Computed values

HSE06 on r2SCAN geometries predicts that Al substituting for Zn at an intrinsic stacking fault (ISF) on (111) in zinc telluride (space group F-43m) (q = +1) (remark: not checked against measurements) has a dopant segregation energy at the site closest to the fault plane, taken from the side of the polar fault with the lower dopant energy, negative values meaning segregation is favored of 0.002 eV.
B2GP-PLYP-D3(BJ)//ωB97X-D3(BJ) predicts that the gas-phase dissociative ionization e⁻ + CF2ClBr → CF2Cl⁺ + Br + 2 e⁻ (remark: this method's mean absolute error is over its lab check's limit) has a thermochemical onset at 0 K of 11.16 eV.
r2SCAN with half a core hole predicts that an O atom (neighbours Zn at 1.95 Å (which has 5 O), In at 2.07 Å (5 O), In at 2.08 Å (6 O)) in InGaZnO4 with an amorphous structure (pristine, quenched model 7, 1 eV broadening, energies calibrated against the measured ZnO peak) (remark: such values missed their lab check; a learned potential made the glass) has a photon energy at which the O K-edge absorption cross section first reaches 0.25 Mb of 530.96 eV, a center of gravity of the O K-edge absorption from 528 to 548 eV of 538.48 eV, a position of the 1st of 5 absorption peaks at the O K edge of 533.3 eV, an O K-edge absorption peak energy (2nd of 5 peaks) of 534.7 eV, an energy of the 3rd of 5 peaks in the O K-edge XAS spectrum of 538.4 eV and an O K-edge XAS peak position (4th of 5 peaks) of 540.6 eV.
r2SCAN-D4//ωB97X-D3(BJ) gives an intermediate of the gas-phase ligand exchange BCl3 + BH3 → BHCl2 + BH2Cl (singlet, with both the old and the new bonds) (remark: not checked against measurements) a relative enthalpy at 298 K (vs. separated reactants) of -50.0 kJ/mol.
RPBE ΔSCF on r2SCAN+rVV10 geometries gives a surface Al atom (bonded to 3 Al, and to 2 F of the adsorbate; 1.3 Å above the adsorbate-free surface's top heavy atom) beside the adsorbed product of the step MoF6 → MoF5* + F* on bare Al(111) (coverage 0.91 per nm²) (remark: its lab check passed, but had no case like this; the product may have lower forms) an Al 2p3/2 core-level binding energy relative to E_F (calibrated against one experimental peak) of 73.87 eV and a ΔE_B(Al 2p3/2) relative to the substrate line of 1.22 eV.
CCSD(T)//ωB97X-D3(BJ) gives the gas-phase dissociative electron attachment e⁻ + SnMe4 → SnMe3 + CH3⁻ (remark: not checked against measurements) a thermochemical onset at 0 K of 2.96 eV.
HSE06 on r2SCAN geometries predicts that a Zn atom (neighbours O at 1.90, 1.96, 2.07 and 2.34 Å; nearest metal Ga at 3.04 Å; 2.32 Å from the defect) at an O vacancy (charge +1; the missing O was bonded to 1 In, 2 Ga and 1 Zn; nearest metals Ga at 1.8 Å, Zn at 2.3 Å, Ga at 2.4 Å, In at 2.5 Å and Ga at 3.6 Å) in amorphous In-Ga-Zn-O (In:Ga:Zn = 1:2:1) (remark: a learned potential made the glass; this form is never the stable one in HSE06) has an integrated s spin density within the atom's PAW sphere of 0.006 electrons, a p-projected spin density integrated over the atomic PAW sphere of 0.008 electrons and a local d spin magnetization in the PAW sphere of 0.005 electrons.
r2SCAN+rVV10 predicts that the reaction Ru(tmm)(CO)3 → Ru(tmm)(CO)2* + CO (Ru(tmm)(CO)3 = tricarbonyl(trimethylenemethane)ruthenium) at a full inhibitor layer of 1,3-dimethylimidazol-2-ylidene (bound by IMe + H* → C5H9N2*; 0.7 per nm²) on methyl-functionalized amorphous SiO2 (model of SiOCH) with 2.8 Si-CH3/nm² and 1.4 OH/nm² (slab cell with a surface area of 1.45 nm²) (remark: an unconfirmed saddle; one patch of a glass that a learned potential made; the slab may have a lower form) has a Bader charge of the reacting O atom at the transition state of -1.45 e, a Bader charge of the reacting Ru atom at the transition state of 0.86 e and a Bader charge of the reacting C atom at the transition state of 1.09 e.
PBEsol Born charges gives the cell's unreacted Si-H bonds (7, held in place) around the step Si-H* + Hf(NEtMe)4 → Si-NEtMe* + HfH(NEtMe)3 on H-terminated Si(100)-(2×1) (one H per dimer atom) (A_cell = 1.2 nm²) (remark: not checked against measurements; rough, from few k-points) a total stretching-mode intensity I_IR before the reaction step (surface-normal field) of 95 km/mol.
r2SCAN+rVV10 gives orthorhombic Pca2_1 ZrO2 with Y and Ce on 6.25% and 3.12% of the cation sites and compensating V_O on 1.56% of the O sites (zero stress, one Zr29Y2CeO63 SQS supercell, best unconstrained minimum-energy path found for switching 32 f.u.) (remark: not checked against measurements) an activation barrier for ferroelectric switching of 27.6 meV per formula unit.
transition-state theory with Eckart tunneling on ωB97M-V//ωB97X-D3(BJ) predicts that the silyl-transfer reaction Ni(CH2CHCH2)2 + Si2H6 → Ni(CH2CHCH2)(SiH3) + SiH3CH2CHCH2 in the gas phase (remark: not checked against measurements; overstated, as the saddle lies below the reactants) has a log10 of the bimolecular rate constant in cm³/(molecule·s) at 100 °C (high-pressure limit) of -19.4, a log10 of the bimolecular rate constant in cm³/(molecule·s) at 200 °C (high-pressure limit) of -16.9, a log10 of the bimolecular rate constant in cm³/(molecule·s) at 300 °C (high-pressure limit) of -16.2 and a log10 of the bimolecular rate constant in cm³/(molecule·s) at 400 °C (high-pressure limit) of -15.9.
transition-state theory on r2SCAN+rVV10 gives bis(ethylcyclopentadienyl)ruthenium adsorbed on a full inhibitor layer of aniline (bound by aniline + OH* → C6H6N* + H2O; 2.3 per nm²) on hydroxylated monoclinic ZrO2(-111), with 4.5 bridging OH per nm² (1.33 nm² cell) (remark: not checked against measurements; with estimated vibrations) an Arrhenius activation energy of molecular desorption at 250 °C of 0.90 eV, a base-10 logarithm of the Arrhenius A factor for non-dissociative desorption in s⁻¹ at 250 °C of 18.2, a log10[k_des,mol (s⁻¹)] at 150 °C of 7.5, a log10[k_des,mol (s⁻¹)] at 250 °C of 9.5 and a log10[k_des,mol (s⁻¹)] at 350 °C of 10.9.
r2SCAN + Boltzmann transport with a constant mean free path gives α-niobium hemicarbide (space group Pnma) (crystal structure from r²SCAN, cell edges b, c, a in order of increasing length) (remark: not checked against measurements) a transverse ordinary magnetoresistance Δρ/ρ_0 (three-axis mean, B × mean free path = 100 T·nm) of 3.3 %, a transverse ordinary magnetoresistance Δρ/ρ_0 (three-axis mean, B × mean free path = 1000 T·nm) of 86 %, an orbital magnetoresistance with field parallel to current (average of three axes, B times mean free path = 100 T nm) of 1.9 % and an orbital magnetoresistance with field parallel to current (average of three axes, B times mean free path = 1000 T nm) of 30 %.
ωB97M-V/C-PCM//B3LYP-D4 with no outer waters predicts that the aqueous equilibrium [Co(H2O)6]²⁺ + C2H4O7P2⁴⁻ ⇌ [Co(C2H4O7P2)(H2O)4]²⁻ + 2 H2O (ligand, in any protonation state: 1-hydroxyethane-1,1-diphosphonate) (remark: the same calculation in ωB97M-V/SMD missed its lab check) has a log10 K_assoc at T = 25 °C of 43.0.
HSE06 on r2SCAN+rVV10 geometries gives antipolar orthorhombic (Pbca) ZrO2 doped with 18.8 cat.% Sb, charge-compensated by oxygen vacancies on 4.69% of the O sites (stress-free, Zr26Sb6O61 SQS supercell, one configuration) (remark: not checked against measurements; a more distorted form of the stress-free antipolar phase is lower) an energy referenced to the polar Pca21 structure of 35.9 meV per formula unit.
DFT-HSE06 predicts that the P_C–F_C complex in 4H-carborundum (charge-state-specific ground-state geometry) (remark: not checked against measurements) has a minimum eigenvalue of the elastic dipole tensor P(q = +2), electron chemical potential at the VBM (positive for a defect that expands the host) of 9.0 eV, a second-largest principal value of the elastic dipole tensor P_ij at q = +2 with the Fermi level at the valence band edge (positive sign for expansion) of 19.0 eV and a P_max(q = +2, E_F = E_VBM), largest eigenvalue of the elastic dipole tensor (positive = expansion) of 36.8 eV.
ωB97M-V//PBE0-D3(BJ) predicts that gaseous NiCl2(AsH3) has an E_BS − E_T (broken-symmetry singlet vs triplet) of 41.2 kJ/mol.
r2SCAN+rVV10 gives silicon dangling bond with two Si neighbors and one O neighbor, near the interface of a HfO2/SiO2 bilayer on Si(001) (0.6 Å into the Si from interface 1, the upper (001) face of Si against SiO2, total charge 0, reaction: Si-H + NH3 → Si-NH2 + H2) (remark: one path at one site in one model; an end point may not be fully relaxed; not checked against measurements) an E_a (forward) of 1.39 eV, an E_a,rev of 1.46 eV and a reaction energy (negative = exothermic) of -0.08 eV.
RPBE predicts that Cl on Al's site in Al3V (space group I4/mmm) (the 2b Al site, D022 structure) (remark: not checked against measurements; it's magnetic in only some functionals) has a relative formation energy of Cl (most stable site = 0) under extreme Al-rich conditions, at which a native defect forms at no energy cost of 2.16 eV, a relative formation energy of Cl (most stable site = 0) under extreme V-rich conditions, at which a native defect forms at no energy cost of 0.00 eV and a relative formation energy of Cl (most stable site = 0) at chemical potentials midway between the two limits of 0.77 eV.
DFT (LDA) predicts that polar orthorhombic HfO2 (space group 29) with a cation-site Ce fraction of 9.38% (no applied stress, random alloy modelled by one Hf29Ce3O64 SQS, single-domain, axis convention: 1 the longest axis, 3 parallel to P on the fluorite-referenced branch) (remark: not checked against measurements) has a C11 of 405 GPa, a C22 of 406 GPa, a C33 of 394 GPa, a C23 of 146 GPa, a C13 of 139 GPa and a C12 of 169 GPa.
DFT-r2SCAN predicts that a N_i center in c-diindium trioxide (charge +2, C1 symmetry, local vibrational mode: the highest of 3) (remark: its lab check passed, but had no case like this) has a Δω_harm (¹⁴N → ¹⁵N at the defect N) of -24.0 cm⁻¹.
HSE06 on r2SCAN+rVV10 geometries gives La-doped layered hexagonal Al0.67Sc0.33N (8.33% of cation sites, layers held flat) (in-plane cell vectors of the wurtzite phase's (0001) plane scaled by 0% biaxial strain, one special quasi-random Al28Sc16La4N48 cell) (remark: not checked against measurements) a total energy relative to the wurtzite-structure film of 302.4 meV per formula unit.
r2SCAN+rVV10//rev-vdW-DF2 gives the dissociation of adsorbed Al(C2H5)3F into adsorbed Al(C2H5)2F and C2H5 on the Al-terminated Al3Ta(110) surface (remark: this method puts whole depositions too far uphill) a Δ_rE for separately adsorbed species of -0.53 eV.
B3LYP-D4/C-PCM with no outer waters gives aqueous [Cd(C2H2N3)(H2O)5]⁺ (octahedral, singlet, ligand bound by 1 ring N; ligand, in any protonation state: 1,2,4-triazole) a Cd–N(ring) bond length of 2.225 angstrom, a r_min(Cd–O_water) of 2.342 angstrom and a longest Cd–O(H2O) bond of 2.434 angstrom.
CCSD(T)//ωB97X-D3(BJ) predicts that the gas-phase ion-pair dissociation e⁻ + AlH2(OH) → AlH(OH)⁺ + H⁻ + e⁻ (remark: not checked against measurements) has a thermochemical onset at 0 K of 9.93 eV.
r2SCAN+rVV10 predicts that SiMe3(NMe2) adsorbed on bare MgO(100) (molecular adsorption, coverage 0.71 nm⁻²) has a shortest N-Mg bond length between adsorbate and surface of 2.46 angstrom, a maximum adsorption-induced Si–N bond length change of 0.046 angstrom and a maximum adsorption-induced C–N bond length change of 0.022 angstrom.
r2SCAN+rVV10 predicts that the reaction Si-O + HF → Si-F + H-O of one molecule with one Si-O bond in amorphous-phase Si4O5N2 (minimum over the sampled bonds of this type) (remark: this method missed its lab check on reaction energies; a learned potential made the glass; the attacked bond doesn't fully break) has a reaction energy relative to the gas-phase molecule and the pristine glass (negative = exothermic) of -1.60 eV.
HSE06-D3//r2SCAN+rVV10 gives HNMe2 adsorbed on bare rutile TiO2(110) (molecular adsorption, coverage 0.87 nm⁻²) (remark: depends on the slab's thickness) an adsorption energy, defined as E(adsorbate/surface) − E(surface) − E(free adsorbate) of -1.80 eV.
ωB97X-D3(BJ) gives gaseous SiMe2I⁺ (singlet, cation of: iododimethylsilicon) a zero-point vibrational energy (ZPVE) of 2.030 eV.
r2SCAN+rVV10 predicts that the reaction Ag* + HI(g) + PMe3(g) → AgI(PMe3)(g) + 0.5 H2(g) at the added Ag atom (originally bonded to 3 Ag) on adatom-bearing Ag(111) (A = 1.80 nm² per surface cell) (remark: not checked against measurements) has an overall reaction energy, normalized per atom removed of -1.27 eV.
scalar-relativistic r2SCAN gives a single gas-phase pair of neutral Mn and Ni atoms (zero of energy at infinitely separated atoms, lowest electronic state obtained) (remark: not checked against measurements) a two-body interaction energy at 2 Å separation of -1.508 eV.
DFT-r2SCAN predicts that interstitial hydrogen in an amorphous SiO2 stack between TiN(001) electrodes, enriched by 1.7 O per nm² (located in the electrode at a distance of 3.2 Å from interface #1, areal concentration 8.6×10¹³ cm⁻²) (remark: one site in one model; not checked against measurements) has a formation energy with the electron reservoir at the electrode Fermi level and H2 molecules as the atomic reservoir of 2.29 eV.